Q: What does r2SCAN meta-GGA give for ScZrNiZn (F-43m)?
A: The Sc 3d projected DOS at the Fermi level (states/eV per Sc atom) is 0.82, the Zr 4d projected DOS at the Fermi level (states/eV per Zr atom) is 1.28, the Ni 3d projected DOS at the Fermi level (states/eV per Ni atom) is 0.58 and the Zn 3d projected DOS at the Fermi level (states/eV per Zn atom) is 0.016.

Task: estimate the r2SCAN meta-GGA result for BaYMg6 (P-6m2).
Answer: Ba 5d projected DOS at the Fermi level (states/eV per Ba atom) 2.00 and Y 4d projected DOS at the Fermi level (states/eV per Y atom) 2.17

Task: estimate the r2SCAN meta-GGA result for Cu3Ag (C2/m).
Answer: Cu 3d projected DOS at the Fermi level (states/eV per Cu atom) 0.091 and Ag 4d projected DOS at the Fermi level (states/eV per Ag atom) 0.045

Q: What does r2SCAN meta-GGA give for Sc6SiTe5 (C2/m)?
A: The Sc 3d projected DOS at the Fermi level (states/eV per Sc atom) is 1.12, the Si 3p projected DOS at the Fermi level (states/eV per Si atom) is 0.032, the Te 5s projected DOS at the Fermi level (states/eV per Te atom) is 0.003 and the Te 5p projected DOS at the Fermi level (states/eV per Te atom) is 0.056.

Q: What does r2SCAN meta-GGA give for Sc8P3Te4S (R-3m)?
A: The Sc 3d projected DOS at the Fermi level (states/eV per Sc atom) is 0.73, the P 3p projected DOS at the Fermi level (states/eV per P atom) is 0.046, the Te 5s projected DOS at the Fermi level (states/eV per Te atom) is 0.005, the Te 5p projected DOS at the Fermi level (states/eV per Te atom) is 0.078 and the S 3p projected DOS at the Fermi level (states/eV per S atom) is 0.039.

Q: What does r2SCAN meta-GGA give for PdCu6Ag (P4/mmm)?
A: The Pd 4d projected DOS at the Fermi level (states/eV per Pd atom) is 0.14, the Cu 3d projected DOS at the Fermi level (states/eV per Cu atom) is 0.093 and the Ag 4d projected DOS at the Fermi level (states/eV per Ag atom) is 0.032.

Task: estimate the r2SCAN meta-GGA result for La3Pt4Al2 (C2/m).
Answer: La 5d projected DOS at the Fermi level (states/eV per La atom) 0.93, La 4f projected DOS at the Fermi level (states/eV per La atom) 0.11, Pt 5d projected DOS at the Fermi level (states/eV per Pt atom) 0.22 and Al 3p projected DOS at the Fermi level (states/eV per Al atom) 0.73

Task: estimate the r2SCAN meta-GGA result for Pd3Cu3Au2 (Pmmm).
Answer: Pd 4d projected DOS at the Fermi level (states/eV per Pd atom) 0.39, Cu 3d projected DOS at the Fermi level (states/eV per Cu atom) 0.14 and Au 5d projected DOS at the Fermi level (states/eV per Au atom) 0.098

Q: What does r²SCAN+rVV10 give for Tl8HgO4 (C2/m)?
A: The Tl 6s projected DOS at the Fermi level (states/eV per Tl atom) is 0.003, the Tl 6p projected DOS at the Fermi level (states/eV per Tl atom) is 0.003, the Hg 5d projected DOS at the Fermi level (states/eV per Hg atom) is 0.00 and the O 2p projected DOS at the Fermi level (states/eV per O atom) is 0.007.

Q: What does r2SCAN meta-GGA give for Ca3Ga (P42/n)?
A: The Ca 3d projected DOS at the Fermi level (states/eV per Ca atom) is 0.41, the Ga 4s projected DOS at the Fermi level (states/eV per Ga atom) is 0.010 and the Ga 4p projected DOS at the Fermi level (states/eV per Ga atom) is 0.59.

Q: What does r2SCAN meta-GGA give for ScAgIn (P-62m)?
A: The Sc 3d projected DOS at the Fermi level (states/eV per Sc atom) is 0.76, the Ag 4d projected DOS at the Fermi level (states/eV per Ag atom) is 0.052, the In 5s projected DOS at the Fermi level (states/eV per In atom) is 0.025 and the In 5p projected DOS at the Fermi level (states/eV per In atom) is 0.16.

Q: What does r2SCAN meta-GGA give for U2Tc3Si5 (P4/mnc)?
A: The U 6d projected DOS at the Fermi level (states/eV per U atom) is 0.32, the U 5f projected DOS at the Fermi level (states/eV per U atom) is 1.54, the Tc 4d projected DOS at the Fermi level (states/eV per Tc atom) is 0.78 and the Si 3p projected DOS at the Fermi level (states/eV per Si atom) is 0.11.

Task: estimate the r2SCAN meta-GGA result for NbRh6Pt2 (C2/m).
Answer: Nb 4d projected DOS at the Fermi level (states/eV per Nb atom) 0.37, Rh 4d projected DOS at the Fermi level (states/eV per Rh atom) 1.10 and Pt 5d projected DOS at the Fermi level (states/eV per Pt atom) 0.78

Q: What does r2SCAN meta-GGA give for BaRhGa3 (Imma)?
A: The Ba 5d projected DOS at the Fermi level (states/eV per Ba atom) is 0.23, the Rh 4d projected DOS at the Fermi level (states/eV per Rh atom) is 0.40, the Ga 4s projected DOS at the Fermi level (states/eV per Ga atom) is 0.031 and the Ga 4p projected DOS at the Fermi level (states/eV per Ga atom) is 0.28.

Task: estimate the r2SCAN meta-GGA result for CrNi14Zn (P4/mmm).
Answer: Cr 3d projected DOS at the Fermi level (states/eV per Cr atom) 0.92, Ni 3d projected DOS at the Fermi level (states/eV per Ni atom) 0.94 and Zn 3d projected DOS at the Fermi level (states/eV per Zn atom) 0.013

Q: What does r2SCAN meta-GGA give for Sc2AgGa9 (P4/mmm)?
A: The Sc 3d projected DOS at the Fermi level (states/eV per Sc atom) is 0.45, the Ag 4d projected DOS at the Fermi level (states/eV per Ag atom) is 0.098, the Ga 4s projected DOS at the Fermi level (states/eV per Ga atom) is 0.12 and the Ga 4p projected DOS at the Fermi level (states/eV per Ga atom) is 0.22.

Q: What does r2SCAN meta-GGA give for Sc3ON2 (Immm)?
A: The Sc 3d projected DOS at the Fermi level (states/eV per Sc atom) is 0.36, the O 2p projected DOS at the Fermi level (states/eV per O atom) is 0.038 and the N 2p projected DOS at the Fermi level (states/eV per N atom) is 0.047.

Task: estimate the r2SCAN meta-GGA result for La3Ni2Ga (P21/c).
Answer: La 5d projected DOS at the Fermi level (states/eV per La atom) 1.02, La 4f projected DOS at the Fermi level (states/eV per La atom) 0.10, Ni 3d projected DOS at the Fermi level (states/eV per Ni atom) 0.46, Ga 4s projected DOS at the Fermi level (states/eV per Ga atom) 0.032 and Ga 4p projected DOS at the Fermi level (states/eV per Ga atom) 0.73

Q: What does r2SCAN meta-GGA give for SrPt2ZnGa2 (P-3m1)?
A: The Sr 4d projected DOS at the Fermi level (states/eV per Sr atom) is 0.31, the Pt 5d projected DOS at the Fermi level (states/eV per Pt atom) is 0.26, the Zn 3d projected DOS at the Fermi level (states/eV per Zn atom) is 0.011, the Ga 4s projected DOS at the Fermi level (states/eV per Ga atom) is 0.067 and the Ga 4p projected DOS at the Fermi level (states/eV per Ga atom) is 0.51.

Task: estimate the r²SCAN+rVV10 result for Ba2ScSnTe5 (Cmc21).
Answer: Ba 5d projected DOS at the Fermi level (states/eV per Ba atom) 0.071, Sc 3d projected DOS at the Fermi level (states/eV per Sc atom) 0.21, Sn 5s projected DOS at the Fermi level (states/eV per Sn atom) 0.51, Sn 5p projected DOS at the Fermi level (states/eV per Sn atom) 0.16, Te 5s projected DOS at the Fermi level (states/eV per Te atom) 0.010 and Te 5p projected DOS at the Fermi level (states/eV per Te atom) 0.28

Q: What does r2SCAN meta-GGA give for Cs4NaU3O12 (Im-3m)?
A: The U 6d projected DOS at the Fermi level (states/eV per U atom) is 0.014, the U 5f projected DOS at the Fermi level (states/eV per U atom) is 0.28 and the O 2p projected DOS at the Fermi level (states/eV per O atom) is 0.66.

Task: estimate the r2SCAN meta-GGA result for La2NiCuZn4 (Amm2).
Answer: La 5d projected DOS at the Fermi level (states/eV per La atom) 0.58, La 4f projected DOS at the Fermi level (states/eV per La atom) 0.089, Ni 3d projected DOS at the Fermi level (states/eV per Ni atom) 0.27, Cu 3d projected DOS at the Fermi level (states/eV per Cu atom) 0.042 and Zn 3d projected DOS at the Fermi level (states/eV per Zn atom) 0.007

Q: What does r2SCAN meta-GGA give for La2PdCu (Amm2)?
A: The La 5d projected DOS at the Fermi level (states/eV per La atom) is 1.34, the La 4f projected DOS at the Fermi level (states/eV per La atom) is 0.12, the Pd 4d projected DOS at the Fermi level (states/eV per Pd atom) is 0.13 and the Cu 3d projected DOS at the Fermi level (states/eV per Cu atom) is 0.10.

Task: estimate the r2SCAN meta-GGA result for Pt6GaSn (P4/mmm).
Answer: Pt 5d projected DOS at the Fermi level (states/eV per Pt atom) 0.63, Ga 4s projected DOS at the Fermi level (states/eV per Ga atom) 0.002, Ga 4p projected DOS at the Fermi level (states/eV per Ga atom) 0.010, Sn 5s projected DOS at the Fermi level (states/eV per Sn atom) 0.001 and Sn 5p projected DOS at the Fermi level (states/eV per Sn atom) 0.011